DFT results

Calculations on Pd$_{3}$Cd in Pm$\bar{3}$m, No. 221 with DFT (LDA) yield an electronic density of states near the Fermi level (within about 0.2 eV) of 0.905 states/eV per atom.
With DFT-PBEsol, we obtain for SrRu$_{2}$Se$_{6}$ in P$\bar{3}$1m, No. 162 an electronic density of states near the Fermi level (within about 0.2 eV) of 0.371 states/eV per atom, a G$_{H}$ of 34.29 GPa, an isotropic Young's modulus in the Voigt–Reuss–Hill (VRH) scheme of 89.97 GPa, an elastic tensor component C$_{11}$ of 140.7 GPa, an elastic tensor component C$_{12}$ of 83.98 GPa and an elastic tensor component C$_{13}$ of 50.48 GPa.
Calculations on YAgAl in Imm2, No. 44 with BLYP yield an electronic density of states near the Fermi level (within about 0.2 eV) of 0.539 states/eV per atom.
With DFT-r2SCAN, we obtain for CaAu$_{4}$In$_{2}$ in I4/mmm, No. 139 an electronic density of states near the Fermi level (within about 0.2 eV) of 0.265 states/eV per atom.
Calculations on Fe$_{7}$Pb in I4/mmm, No. 139 with DFT-PBEsol yield an electronic density of states near the Fermi level (within about 0.2 eV) of 0.753 states/eV per atom, a spin polarisation near the Fermi level of -23.16 % and a largest local spin magnetic moment μ$_{spin}$ of 2.480 μB.
With DFT (LDA), we obtain for W$_{2}$RuPd$_{2}$Si$_{4}$ in P3m1, No. 156 an electronic density of states near the Fermi level (within about 0.2 eV) of 0.393 states/eV per atom.
With DFT-HSE06, we obtain for Re5In in Cmmm an electronic density of states near the Fermi level (within about 0.2 eV) of 0.663 states/eV per atom.
With DFT (LDA), we obtain for BaCuSi2 in Cmcm an electronic density of states near the Fermi level (within about 0.2 eV) of 0.468 states/eV per atom.
With DFT (LDA), we obtain for ScGe$_{2}$BiTe$_{5}$ in R3m, No. 160 an electronic density of states near the Fermi level (within about 0.2 eV) of 0.147 states/eV per atom.
With HSEsol, we obtain for Mg$_{2}$HfGa in P4/mmm, No. 123 an electronic density of states near the Fermi level (within about 0.2 eV) of 0.316 states/eV per atom and a mean Fermi velocity ⟨v$_{F}$⟩ of 6.720 10⁵ m/s.
Calculations on Cs$_{2}$RbNbOF$_{5}$ in I4mm, No. 107 (under biaxial strain of -1% in the (100) plane) with DFT-PBEsol yield an electronic density of states near the Fermi level (within about 0.2 eV) of 0.546 states/eV per atom, an E(ε) − E(0) of 0.896 meV atom⁻¹ and a ⟨σ$_{∥}$⟩ (tension positive) of -0.525 GPa.
With optB88-vdW, we obtain for Ni$_{3}$S in C2/m, No. 12 (at a pressure of 15 GPa) an electronic density of states near the Fermi level (within about 0.2 eV) of 0.862 states/eV per atom.
Calculations on ZrAl3-type Pd3In in I4/mmm with LAK (remark: doubtful: the average over energy may be far from the value at the Fermi level itself, and can even change the other way) yield an electronic density of states near the Fermi level (within about 0.2 eV) of 0.237 states/eV per atom.
Calculations on W6PtNi in P4/mmm with DFT-r2SCAN yield an electronic density of states near the Fermi level (within about 0.2 eV) of 0.730 states/eV per atom.
With LAK, we obtain for TiPtNiCd in I$\bar{4}$m2, No. 119 (using the TiPtNiZn cell parameters) an electronic density of states near the Fermi level (within about 0.2 eV) of 0.329 states/eV per atom, a mean Fermi velocity ⟨v$_{F}$⟩ of 2.295 10⁵ m/s and a largest local spin magnetic moment μ$_{spin}$ of 0.073 μB.
With DFT-PBEsol, we obtain for Zr$_{6}$CuGa$_{2}$ in P$\bar{6}$2m, No. 189 an electronic density of states near the Fermi level (within about 0.2 eV) of 1.119 states/eV per atom.